Calculated properties

Task: estimate the r²SCAN result for ferroelectric LiTaO3 [R3c] (initially R3c) (remark: doubtful: it includes the strain energy of another functional's geometry).
Answer: E_form -2.9 eV atom⁻¹
In experiments on it, the formation enthalpy is -1419.2 kJ/mol, or -2.9418 eV/atom (hexagonal, 298 K).

Q: What does PET-MAD-S 1.6 (machine-learned potential) give for InAlSb2 [P3m1]?
A: The E_form is -0.2 eV atom⁻¹.

Q: What does r²SCAN give for hexagonal TiB2?
A: The E_form is -1.1 eV atom⁻¹.
Experimentally, it has a formation enthalpy of -292.6 kJ/mol (298 K).

Task: estimate the r²SCAN result for CuFeRh2F12 [P-1] (remark: doubtful: it includes the strain energy of another functional's geometry).
Answer: E_form -2.0 eV atom⁻¹

Q: What does r2SCAN+rVV10 give for Ga2PAs [Pmn21]?
A: The E_form is -0.5 eV atom⁻¹.

Task: estimate the PBE+U result for BaEu2Au2 [R-3].
Answer: E_form -0.6 eV atom⁻¹

Q: What does GGA-PBE give for Si2GeN4 [P21/m]?
A: The E_form is -0.8 eV atom⁻¹.

Task: estimate the r²SCAN result for Ni2PdCuSn4 [P2/m].
Answer: E_form -0.2 eV atom⁻¹

Q: What does PET-OMat-S (machine-learned potential) give for Pt3PdSi4 [Pm]?
A: The E_form is -0.6 eV atom⁻¹.

Q: What does PET-OMat-S (machine-learned potential) give for Pt4BC [I4/mmm]?
A: The E_form is 0.5 eV atom⁻¹.

Task: estimate the SevenNet-0 (machine-learned potential) result for Sn3Si2GeSe12 [P1].
Answer: E_form -0.3 eV atom⁻¹

Task: estimate the GGA-PBE result for CoNiSi4 [R-3m].
Answer: E_form -0.4 eV atom⁻¹

Q: What does GGA-PBEsol give for W2MoGeSi5 [I4mm]?
A: The E_form is -0.4 eV atom⁻¹.

Q: What does PET-MAD-S 1.6+D3(BJ) (machine-learned potential) give for beta-Ge3N4 [P63/m] (initialized in the P63 phase)?
A: The E_form is -0.2 eV atom⁻¹.
When Ge3N4 (phase not stated) is measured, the formation enthalpy is -61.9 kJ/mol (298 K).

Task: estimate the GGA-PBEsol result for Mg2ZrTiO6 [P4/mmm] (remark: doubtful: it includes the strain energy of another functional's geometry).
Answer: E_form -2.6 eV atom⁻¹

Task: estimate the PET-MAD-S 1.6 (machine-learned potential) result for BaIn4Si3 [P4/mmm] (remark: doubtful: it relaxed to a cell whose proportions differ from the given one's by over 8%).
Answer: E_form 0.0 eV atom⁻¹